Computed values

compound & system & method & remark & result \\
\hline
amorphous ZrO2 & one Ar atom, at one cell's bottleneck, centred 2.23 Å from the nearest atom of the undisturbed glass, closest contact Ar to O 2.59 Å & transition-state theory on r²SCAN+rVV10 & not checked against measurements; a learned potential made the glass; bonds of the glass change; what the saddle joins is unconfirmed; the barrier is only a lower bound for its path; uncertain by an order of magnitude or more; a real film may be far more permeable & common logarithm of that cell's permeation coefficient in mol/(m s Pa) for a dilute gas at 25 °C -101.9; common logarithm of that cell's permeation coefficient in mol/(m s Pa) for a dilute gas at 200 °C -69.4; common logarithm of that cell's permeation coefficient in mol/(m s Pa) for a dilute gas at 400 °C -52.9 \\
Si$_{4}$O$_{5}$N$_{2}$ in the amorphous state & one CH4 molecule & transition-state theory on r²SCAN+rVV10 & not checked against measurements; a learned potential made the glass; uncertain by an order of magnitude or more; a real film may be far more permeable & log10 of the permeation coefficient in mol/(m·s·Pa) (low-pressure limit, 25 °C, median of 5 cells) -65.3; log10 of the permeation coefficient in mol/(m·s·Pa) (low-pressure limit, 200 °C, median of 5 cells) -46.8; log10 of the permeation coefficient in mol/(m·s·Pa) (low-pressure limit, 400 °C, median of 5 cells) -37.4; log10 of the permeation coefficient in mol/(m·s·Pa) (low-pressure limit, 900 °C, median of 5 cells) -27.8 \\
organosilicate glass (SiCOH) with one methyl group to three Si (modelled as Si30C10O55H30) & one Ne atom, at one cell's bottleneck, in a ring of 11 Si and 11 O atoms, centred 1.74 Å from the nearest atom of the undisturbed glass, closest contact Ne to H 2.16 Å & transition-state theory on r²SCAN+rVV10 & not checked against measurements; the glass is a bond-switching model; uncertain by an order of magnitude or more; a real film may be far more permeable & common logarithm of that cell's permeation coefficient in mol/(m s Pa) for a dilute gas at 25 °C -18.5; common logarithm of that cell's permeation coefficient in mol/(m s Pa) for a dilute gas at 200 °C -16.7; common logarithm of that cell's permeation coefficient in mol/(m s Pa) for a dilute gas at 400 °C -15.7 \\
low-density non-crystalline SiO$_{2}$ & one Xe atom, bottleneck geometry for a single cell: centre to nearest atom of the empty glass 2.88 Å, ring composition 10 Si and 10 O, shortest guest–glass separation Xe···O 3.08 Å & transition-state theory on r²SCAN+rVV10 & not checked against measurements; the glass is a bond-switching model; the top is approximate, as no saddle converged; uncertain by an order of magnitude or more; a real film may be far more permeable & common logarithm of that cell's permeation coefficient in mol/(m s Pa) for a dilute gas at 200 °C -16.7; common logarithm of that cell's permeation coefficient in mol/(m s Pa) for a dilute gas at 400 °C -16.0; common logarithm of that cell's permeation coefficient in mol/(m s Pa) for a dilute gas at 900 °C -15.1 \\
hydrogenated amorphous silicon carbonitride (a-SiCN:H, 39 at.% H, Si$_{36}$N$_{22}$C$_{28}$H$_{54}$ cell) & one NH3 molecule & transition-state theory on rev-vdW-DF2 on r²SCAN+rVV10 geometries & not checked against measurements; the glass is a bond-switching model; may hold only below about 10^4 Pa; uncertain by an order of magnitude or more; a real film may be far more permeable; in some cells a lower path may be missing & log10 of the permeation coefficient in mol/(m·s·Pa) (low-pressure limit, 25 °C, median of 5 cells) -21.8 \\
hydrogenated amorphous carbon (a-C:H) with 36% H (modelled as C96H54) & one H2O molecule, at one cell's bottleneck, in a ring of 21 C atoms, centred 1.31 Å from the nearest atom of the undisturbed glass, closest contact H to C 1.73 Å & transition-state theory on r²SCAN+rVV10 & not checked against measurements; the glass is a bond-switching model; may hold only below about 10^3 Pa; for the intact gas, which may also react with the glass; uncertain by an order of magnitude or more; a real film may be far more permeable & common logarithm of that cell's permeation coefficient in mol/(m s Pa) for a dilute gas at 25 °C -30.6 \\
amorphous Al2SiO5 & one Ar atom, at one cell's bottleneck, in a ring of 3 Al, 3 Si and 6 O atoms, centred 1.62 Å from the nearest atom of the undisturbed glass, closest contact Ar to O 2.43 Å & transition-state theory on r²SCAN+rVV10 & not checked against measurements; a learned potential made the glass; bonds of the glass change; uncertain by an order of magnitude or more; a real film may be far more permeable & common logarithm of that cell's permeation coefficient in mol/(m s Pa) for a dilute gas at 25 °C -64.2; common logarithm of that cell's permeation coefficient in mol/(m s Pa) for a dilute gas at 200 °C -45.8; common logarithm of that cell's permeation coefficient in mol/(m s Pa) for a dilute gas at 400 °C -36.5; common logarithm of that cell's permeation coefficient in mol/(m s Pa) for a dilute gas at 900 °C -27.0 \\
fluorosilicate glass (SiOF) with 7% F (modelled as Si36F8O68) & one Cl2 molecule, at one cell's bottleneck, in a ring of 9 Si and 9 O atoms, centred 2.36 Å from the nearest atom of the undisturbed glass, closest contact Cl to O 2.72 Å & transition-state theory on r²SCAN+rVV10 & not checked against measurements; the glass is a bond-switching model; may hold only below about 10^4 Pa; uncertain by an order of magnitude or more; a real film may be far more permeable & common logarithm of that cell's permeation coefficient in mol/(m s Pa) for a dilute gas at 25 °C -32.4 \\